compound & space group & theory & result \\
\hline
K2Co(C2O4)2·6H2O & No. 14 & r²SCAN+U+rVV10 & DOS effective mass md* of the conduction band 6.6 mₑ; Nc at 300 K 4.2e+20 cm⁻³; spacing of the two lowest conduction bands in the spin channel of the CBM 0.00 eV; energy separation to the opposite-spin conduction band minimum 0.01 eV; effective mass of a hole (m*h) 14 mₑ; hole DOS mass mdh 11 mₑ \\
At2Pb & No. 166 & r²SCAN+rVV10 & DOS effective mass md* of the conduction band 0.26 mₑ; Nc at 300 K 3.3e+18 cm⁻³; CB1–CB2 separation 1.19 eV; effective mass of a hole (m*h) 0.68 mₑ; hole DOS mass mdh 0.70 mₑ; 300 K effective density of valence-band states NV 1.5e+19 cm⁻³ \\
HTe2V & No. 160 & r²SCAN+rVV10 & DOS effective mass md* of the conduction band 2.6 mₑ; Nc at 300 K 1e+20 cm⁻³; CB1–CB2 separation 0.55 eV; effective mass of a hole (m*h) 0.76 mₑ; hole DOS mass mdh 2.7 mₑ; 300 K effective density of valence-band states NV 1.1e+20 cm⁻³ \\
Ca3S7Sn2 & No. 173 & r²SCAN+rVV10 & DOS effective mass md* of the conduction band 6.5 mₑ; Nc at 300 K 4.1e+20 cm⁻³; CB1–CB2 separation 0.98 eV; effective mass of a hole (m*h) 4.2 mₑ; hole DOS mass mdh 7.5 mₑ; 300 K effective density of valence-band states NV 5.2e+20 cm⁻³ \\